Simulation summary

Within r2SCAN on HSE06 geometries, a pair made of W replacing Hf and a Hf vacancy defect in m-HfO2 (charge -1, spin 1/2, about C1 symmetry, nucleus: Hf with 7 O at 2.04 to 2.26 Å, 4.28 Å from the atom with the most spin) (remark: this charge is never the stable one; the isotropic part lacks core polarization) is found to have an isotropic hyperfine coupling constant of ¹⁷⁷Hf of 1.79 MHz and a ¹⁷⁷Hf dipolar HFC A_dip (A∥ = A_iso + 2A_dip) of 0.44 MHz.